Simulation summary

FeB-type TiSi (space group Pnma), +3% biaxial strain in the (010) plane by GGA-PBEsol => N(E) within ~0.2 eV of E_F 0.373 states/eV per atom, average in-plane stress (tensile positive) 7.508 GPa
tetragonal Mg5LaY4 (space group P4/mmm), -1.5% [100] uniaxial strain by optB88-vdW => N(E) within ~0.2 eV of E_F 1.213 states/eV per atom, energy relative to the unstrained structure 0.343 meV atom⁻¹, σ (uniaxial, tension positive) -0.309 GPa
cubic Ag2O3 (space group Pn-3m) by GGA-PBE => N(E) within ~0.2 eV of E_F 0.752 states/eV per atom
monoclinic Bi2RuFeO6 (space group C2/m) by r2SCAN+rVV10 => N(E) within ~0.2 eV of E_F 0.304 states/eV per atom, spin polarization P close to the Fermi level -86.94 %, maximum site-projected spin moment 4.005 μB
monoclinic NiAu (space group C2/m) by LDA => N(E) within ~0.2 eV of E_F 1.222 states/eV per atom, spin polarization P close to the Fermi level -53.42 %, maximum site-projected spin moment 0.310 μB
orthorhombic CoB (space group Pnma) by r²SCAN (remark: doubtful) => N(E) within ~0.2 eV of E_F 0.152 states/eV per atom
cubic ScBi (space group Fm-3m) by GGA-PBE => N(E) within ~0.2 eV of E_F 0.195 states/eV per atom, mean Fermi speed 6.559 10⁵ m/s
trigonal CuCdInO3 (space group P3m1), under an applied pressure of 20 GPa by PBEsol+D3 => N(E) within ~0.2 eV of E_F 0.294 states/eV per atom